compound	theory	interfacial separation [angstrom]
cobalt(0001)/Sr-ended strontium stannate (010) (orthorhombic perovskite structure) interface	r2SCAN+rVV10	2.48
Rh(111) on TiO2(101) (rutile structure)	r2SCAN+rVV10	1.72
copper(111)/lanthanum oxychloride (001) (matlockite structure) interface	r2SCAN+rVV10	2.65
tin(100)/silicon nitride (10−10) (β-silicon nitride structure) interface	r2SCAN+rVV10	2.23